{"formula": "hexagonal SiC", "sg": "P6₃", "xc": "a calculation of effective masses (r2SCAN on HSE06's structure, without spin-orbit coupling)", "electron density-of-states effective mass [m_e]": 0.61, "m*_DOS,h [m_e]": 1.46, "average hole effective mass [m_e]": 1.10, "minimum energy separation to the next conduction band for states near the CBM [eV]": 0.32, "smallest principal value of the conduction-band effective mass tensor [m_e]": 0.28, "maximum directional electron effective mass [m_e]": 0.47, "measured": "SiC (6H, P63mc): hole mass = 1 m_e; SiC (phase not stated): electron mass = 0.6 m_e (mean value)"}